First-principles data

[PET-OMat-S (machine-learned potential)] Ni₂Ir₅Fe₂ (C2/m) (remark: not the ground state): formation enthalpy = 0.00 eV/atom